{"formula": "Hg1 S2 Se2 Si1 Zn1", "sg": "C2", "case": "superlattice period 1 + 1", "xc": "PBEsol", "conduction-band effective mass [m₀]": 0.17}
{"formula": "PbSiC2", "sg": "P63mc", "xc": "PBE", "conduction-band effective mass [m₀]": 0.30}
{"formula": "S2 Se2 Sn1 Zr1", "sg": "P222₁", "case": "superlattice period 2 + 2", "xc": "LDA", "conduction-band effective mass [m₀]": 0.57}
{"formula": "Mg2CdZnSe2S2", "sg": "C2/m", "case": "2 + 2 superlattice", "xc": "r2SCAN", "conduction-band effective mass [m₀]": 0.28}
{"formula": "LiAgTa₂O₆ (lithium silver tantalum oxide)", "sg": "R32", "case": "superlattice period 1 + 1", "xc": "PBEsol", "conduction-band effective mass [m₀]": 0.61}
{"formula": "hexagonal InGaO3", "sg": "P63/mmc", "xc": "PBEsol", "conduction-band effective mass [m₀]": 0.19}
{"formula": "Si2N2O", "sg": "Cmc21", "xc": "PBEsol", "conduction-band effective mass [m₀]": 0.60}
{"formula": "niobium nitride", "sg": "I4₁md", "xc": "PBE", "conduction-band effective mass [m₀]": 0.50}